formula & symmetry & case & functional & remark & result \\
\hline
BiLiRaTe$_3$ & Cmcm & - & r2SCAN+rVV10 & - & net moment 0.0 μB per atom \\
BCu14Hg6In13MgS35 & P1, #1 & - & r2SCANh & - & volume 22 Å³ per atom \\
ZrTe2O8 & P2/c & - & DFT-r2SCAN & - & shear modulus 53 GPa; Young's modulus 134 GPa \\
MgZrNi4 & F-43m & (311) surface, no spin & DFT-r2SCAN & - & surface energy 2.1 J/m² \\
BCaPd$_2$(11-20) surface & P6$_2$22 & - & DFT-r2SCAN & - & surface energy 1.3 J/m² \\
Y2Th3N6 & C2/m & - & DFT-r2SCAN & - & density 8.10 g/cm³; cohesive energy 6.66 eV/atom \\
AlCuS$_6$Zn$_4$ & P2$_1$ & - & DFT-HSE06 & - & net moment 0.0 μB per atom \\
H$_3$K$_3$Pd & P4$_2$/mnm & - & DFT-r2SCAN & - & depth of the self-trapped hole's level 1.30 eV; hole self-trapping energy 0.61 eV \\
AuGaO2 & P42/mmc & (110) surface & DFT-r2SCAN & may be polar & surface energy 1.6 J/m² \\
C$_3$VW$_2$ & P6$_3$/mmc & - & DFT-r2SCAN & - & volume 10 Å³ per atom \\
B$_3$CsH & I4/mmm & - & DFT-PBEsol & - & computed band gap 0.6 eV \\
GeO$_6$Sr$_2$Ti & P4/mmm & - & DFT-r2SCAN & - & density 5.67 g/cm³; energy above competing phases 31 meV/atom; cohesive energy 5.88 eV/atom \\
I$_3$PSr$_3$ & I4$_1$32 & - & DFT-HSE06 & - & energy of formation -1.7 eV per atom \\
AcN$_3$Zr$_2$ & P6$_3$mc & - & DFT-r2SCAN & - & bulk modulus 195 GPa \\
HfZrTiSi4SbSe & Cmcm & - & DFT-r2SCAN & - & shear modulus 57 GPa; Young's modulus 137 GPa \\
NiPd$_3$Si$_4$ & Pm & - & DFT-r2SCAN & - & shear modulus 70 GPa; Young's modulus 185 GPa \\